Computed values

| Compound | Case | Theory | Result |
|---|---|---|---|
| gaseous AlH2(tBu) | name: (tert-butyl)dihydridoaluminium | ωB97M-V//ωB97X-D3(BJ) | C 2p contribution to the hole orbital after ionisation without geometry relaxation 55 %; H 1s contribution to the hole orbital after ionisation without geometry relaxation 27 %; Al 3p contribution to the hole orbital after ionisation without geometry relaxation 13 %; r$_{rms}$ of the orbital vacated on vertical ionisation 1.9 Å |
| gaseous InMe(OH2) | name: aqua(methyl)indium | ωB97M-V//ωB97X-D3(BJ) | C 2p contribution to the hole orbital after ionisation without geometry relaxation 34 %; In 5s contribution to the hole orbital after ionisation without geometry relaxation 31 %; In 5p contribution to the hole orbital after ionisation without geometry relaxation 24 %; C 2s contribution to the hole orbital after ionisation without geometry relaxation 4 %; residual weight of the vertically ionized orbital after projecting out the occupied free-atom shells 5 %; r$_{rms}$ of the orbital vacated on vertical ionisation 2.0 Å |
| gaseous EtC≡CEt | name: 3-hexyne | ωB97M-V//ωB97X-D3(BJ) | C 2p contribution to the hole orbital after ionisation without geometry relaxation 84 %; H 1s contribution to the hole orbital after ionisation without geometry relaxation 14 %; r$_{rms}$ of the orbital vacated on vertical ionisation 1.6 Å |
| gaseous α-terpinene | name: 1-isopropyl-4-methyl-1,3-cyclohexadiene | ωB97M-V//ωB97X-D3(BJ) | C 2p contribution to the hole orbital after ionisation without geometry relaxation 89 %; H 1s contribution to the hole orbital after ionisation without geometry relaxation 10 %; r$_{rms}$ of the orbital vacated on vertical ionisation 2.0 Å |
| gaseous CFCl | name: chlorofluoromethylene | ωB97M-V//ωB97X-D3(BJ) | C 2p contribution to the hole orbital after ionisation without geometry relaxation 33 %; C 2s contribution to the hole orbital after ionisation without geometry relaxation 29 %; Cl 3p contribution to the hole orbital after ionisation without geometry relaxation 24 %; F 2p contribution to the hole orbital after ionisation without geometry relaxation 10 %; r$_{rms}$ of the orbital vacated on vertical ionisation 1.4 Å |
| gaseous SnCl3(OPh) | name: trichloro(phenoxo)tin | ωB97M-V//ωB97X-D3(BJ) | C 2p contribution to the hole orbital after ionisation without geometry relaxation 82 %; O 2p contribution to the hole orbital after ionisation without geometry relaxation 13 %; r$_{rms}$ of the orbital vacated on vertical ionisation 2.0 Å |
| gaseous PdMe | name: methylpalladium | ωB97M-V//ωB97X-D3(BJ) | C 2p contribution to the hole orbital after ionisation without geometry relaxation 44 %; Pd 4d contribution to the hole orbital after ionisation without geometry relaxation 34 %; Pd 5s contribution to the hole orbital after ionisation without geometry relaxation 11 %; residual weight of the vertically ionized orbital after projecting out the occupied free-atom shells 9 %; r$_{rms}$ of the orbital vacated on vertical ionisation 1.6 Å |
| gaseous InMe(AsH3) | name: (arsine)(methyl)indium | ωB97M-V//ωB97X-D3(BJ) | C 2p contribution to the hole orbital after ionisation without geometry relaxation 34 %; In 5s contribution to the hole orbital after ionisation without geometry relaxation 30 %; In 5p contribution to the hole orbital after ionisation without geometry relaxation 24 %; residual weight of the vertically ionized orbital after projecting out the occupied free-atom shells 5 %; r$_{rms}$ of the orbital vacated on vertical ionisation 2.0 Å |